Calculated properties

Task: estimate the MACE-MPA-0 (machine-learned potential) result for In3As2Sb (space group No. 44) (-2% axial strain in the [100] direction).
Answer: mean atomic volume 31.5 Å^3/atom

Q: What does SCAN give for Re2Si (space group No. 139)?
A: The electronic density of states near the Fermi level (within about 0.2 eV) is 0.375 states/eV per atom and the average v_F is 6.942 10⁵ m/s.

Task: estimate the DFT (PBE) result for TaWC2 (space group No. 166) (+0.8% axial strain in the [1-100] direction).
Answer: mean atomic volume 10.8 Å^3/atom

Task: estimate the DFT-LDA result for SnSi2Ge3 (space group No. 119) (+1.5% biaxial strain parallel to (001), zero out-of-plane strain).
Answer: energy difference ΔE with respect to the unstrained lattice 5.287 meV/atom and average of the two in-plane principal stresses (tension taken as positive) 2.402 GPa

Q: What does RPBE give for TiSi2 (titanium disilicide) (space group No. 71)?
A: The DOS(E_F) is 0.472 states/eV per atom and the average v_F is 6.040 10⁵ m/s.

Q: What does r2SCAN meta-GGA give for Pt5RuGe2Si (space group Pm) (+2% biaxial strain in the (100) plane, other dimensions held)?
A: The electronic density of states near the Fermi level (within about 0.2 eV) is 0.481 states/eV per atom.

Q: What does DFT (PBEsol) give for ordered Sn0.25Ge0.75O2 (space group No. 71) (-2.4% axial strain in the [010] direction)?
A: The longest O bond length in the first coordination shell is 2.025 Å and the average transverse strain is 0.366 %.

Task: estimate the r²SCAN+rVV10 result for InB3N4 (space group No. 12).
Answer: theoretical direct band gap 0.422 eV